Simulation summary

* α-cristobalite SiO2(101) with 4.9 single silanols per nm², etch step (*O)2SiF2 + HCl(g) + NH3(g) → (*O)SiClF2 + *OH + NH3(g) (HCl breaking the Si-O back bond, with NH3 as the proton's relay; once the site has reacted with 1 HF), 1.63 nm² cell: HSE06-D3(BJ)//r2SCAN+rVV10 with a ωB97M-V cluster correction (remark: not checked against measurements; a proton is already shared or passed in the adsorbed state) co-adsorption energy of both molecules before reaction (negative if bound) -1.83 eV